Calculated properties

formula	symmetry	case	functional	remark	result
4H-SiC	P63mc	Cu on Si's site, 4H polytype, charge 0, spin 3/2, on the hexagonal site of Si, about C3v symmetry, nucleus: Si with 4 C at 1.86 to 1.90 Å, 3.1 Å from the atom with the most spin, mean of 3 alike	DD-PBE0 on HSE06 geometries	-	N↑ − N↓ in the atom's Voronoi cell 0.013 electrons
beta-silicon nitride	-	Ta substitutional on Si, charge 0, spin 1/2, about Cs symmetry, nucleus: Ta with 5 N at 1.94 to 2.73 Å, part of the defect and with the most spin	DD-PBE0 on HSE06 geometries	-	N↑ − N↓ in the atom's Voronoi cell 0.624 electrons
monoclinic hafnium oxide	No. 14	Mo in an interstitial position, charge +2, spin 1, about Ci symmetry, nucleus: Hf with 7 O at 2.03 to 2.25 Å, 3.3 Å from the atom with the most spin, mean of 2 alike	HSE06	the ground state is unsure	N↑ − N↓ in the atom's Voronoi cell 0.000 electrons
sinoite (disilicon dinitride oxide)	-	defect pair of a Si-site vacancy and a N-site vacancy, charge 0, spin 1/2, about C1 symmetry, nucleus: Si with 1 O at 1.63 Å and 3 N at 1.72 to 1.73 Å, 3.71 Å from the atom with the most spin	DD-PBE0 on HSE06 geometries	-	N↑ − N↓ in the atom's Voronoi cell 0.000 electrons
silicon (Si)	-	defect pair of the Si self-interstitial and a substitutional B dopant, charge 0, spin 1/2, about Cs symmetry, nucleus: Si with 4 Si at 2.33 to 2.36 Å, 3.25 Å from the atom with the most spin	HSE06	this charge is never the stable one	N↑ − N↓ in the atom's Voronoi cell 0.143 electrons; net s-electron spin within the atom's projector augmented-wave sphere 0.009 electrons; PAW-sphere p spin population of the atom 0.055 electrons; integrated d spin density inside the atomic PAW sphere 0.001 electrons
alpha-quartz SiO2	P3221	N on O's site next to Sn on Si's site, charge 0, spin 1/2, about C1 symmetry, nucleus: Si with 3 O at 1.60 to 1.62 Å and 1 N at 1.71 Å, 1.71 Å from the atom with the most spin	r²SCAN on HSE06 geometries	-	N↑ − N↓ in the atom's Voronoi cell 0.004 electrons
wurtzite GaN	P63mc	Si on Ga's site next to a vacancy of Ga, charge -1, spin 1/2, about C1 symmetry, nucleus: Si with 4 N at 1.69 to 1.81 Å, part of the defect, 5.15 Å from the atom with the most spin	HSE06	-	N↑ − N↓ in the atom's Voronoi cell 0.000 electrons
zinc blende Si₀.₅Ge₀.₅	-	defect pair of a Si-site vacancy and a C substitutional on Si, an ordered alloy, charge +1, spin 1/2, about Cs symmetry, nucleus: Si with 4 Ge at 2.39 to 2.47 Å, 2.47 Å from the atom with the most spin, mean of 2 alike	HSE06	sensitive to the k-mesh	N↑ − N↓ in the atom's Voronoi cell 0.038 electrons; net s-electron spin within the atom's projector augmented-wave sphere 0.002 electrons; PAW-sphere p spin population of the atom 0.009 electrons; integrated d spin density inside the atomic PAW sphere 0.002 electrons
germanium (Ge)	-	defect pair of a single vacancy and a single vacancy, at the measured lattice, charge -2, spin 1, about C2h symmetry, nucleus: Ge with 4 Ge at 2.45 to 2.46 Å, 6.71 Å from the atom with the most spin, mean of 2 alike	HSE06	the ground state is unsure; probably depends on the cell's size	N↑ − N↓ in the atom's Voronoi cell 0.013 electrons; net s-electron spin within the atom's projector augmented-wave sphere 0.003 electrons; PAW-sphere p spin population of the atom 0.005 electrons
monoclinic ordered Hf₀.₅Zr₀.₅O₂	No. 7	C substitutional on O, polar orthorhombic phase, Hf and Zr in alternate (001) planes, charge +3, spin 1/2, on the O site with 2 Hf and 2 Zr at a mean 2.19 Å, about C1 symmetry, nucleus: Hf with 7 O at 2.04 to 2.27 Å, 4.8 Å from the atom with the most spin	r²SCAN on HSE06 geometries	-	N↑ − N↓ in the atom's Voronoi cell 0.004 electrons
rutile tin dioxide	No. 136	defect pair of an O-site vacancy and an Al substitutional on Sn, charge +2, spin 1/2, about Cs symmetry, nucleus: Sn with 6 O at 2.04 to 2.08 Å, 4.63 Å from the atom with the most spin	HSE06	-	N↑ − N↓ in the atom's Voronoi cell 0.000 electrons
hexagonal La2O3	P-3m1	interstitial H, charge 0, spin 1/2, about D3d symmetry, nucleus: La with 7 O at 2.35 to 2.75 Å, 4.81 Å from the atom with the most spin, mean of 6 alike	r²SCAN on HSE06 geometries	this charge is never the stable one	N↑ − N↓ in the atom's Voronoi cell 0.004 electrons
gallium phosphide (GaP)	-	P self-interstitial, charge 0, spin 1/2, about Cs symmetry, nucleus: P with 4 Ga at 2.32 to 2.36 Å, 3.79 Å from the atom with the most spin, mean of 2 alike	PBEsol on HSE06 geometries	-	N↑ − N↓ in the atom's Voronoi cell 0.017 electrons
gallium arsenide (GaAs)	-	N in an interstitial position, charge 0, spin 1/2, about C2v symmetry, nucleus: Ga with 4 As at 2.46 to 2.49 Å, 6.28 Å from the atom with the most spin, mean of 2 alike	HSE06	-	N↑ − N↓ in the atom's Voronoi cell 0.007 electrons; net s-electron spin within the atom's projector augmented-wave sphere 0.002 electrons; PAW-sphere p spin population of the atom 0.005 electrons
zinc oxide (ZnO)	-	defect pair of a Zn-site vacancy and a Si substitutional on Zn, charge +1, spin 1/2, about C1 symmetry, nucleus: Si with 4 O at 1.62 to 1.67 Å, part of the defect, 5.28 Å from the atom with the most spin	r²SCAN on HSE06 geometries	-	N↑ − N↓ in the atom's Voronoi cell 0.000 electrons
indium phosphide (InP)	-	P self-interstitial, charge 0, spin 1/2, about Cs symmetry, nucleus: In with 4 P at 2.52 to 2.57 Å, 4.12 Å from the atom with the most spin	PBEsol on HSE06 geometries	-	N↑ − N↓ in the atom's Voronoi cell 0.007 electrons